Simulation summary

Calculations on RbCuCl3 in P4/mbm with r2SCAN meta-GGA yield a crystal density of 3.46 g/cm^3, an E$_{hull}$ (compound itself excluded from the hull) of -12 meV/atom and a crystal binding energy relative to isolated atoms of 3.09 eV/atom.
Calculations on (SeS7)2(I2) in C2/m with r²SCAN+D4 yield a volume of 32.6 Å3/atom.